Calculated properties

LDA run on rhombohedral Zr3S2Te4 (space group No. 146) finished: density of states within about 0.4 eV of the Fermi level = 0.291 states/eV per atom
r²SCAN run on cubic Mn3Co8Si5 (space group No. 221), neutral cobalt vacancy, 32-atom cell finished: density of states within about 0.4 eV of the Fermi level = 0.312 states/eV per atom, spin polarisation near the Fermi level = 53.52 %, net spin moment of the cell = 31.06 μB, largest spin moment on one atom = 3.333 μB
r²SCAN run on cubic MgYCu4 (space group No. 216), platinum dopant on a copper site, 1 in 16 finished: density of states within about 0.4 eV of the Fermi level = 0.458 states/eV per atom
GGA-PBEsol run on cubic PuSe (space group No. 221), neutral selenium vacancy, 32-atom cell finished: density of states within about 0.4 eV of the Fermi level = 2.369 states/eV per atom, spin polarisation near the Fermi level = 92.07 %, net spin moment of the cell = 96.82 μB, largest spin moment on one atom = 5.313 μB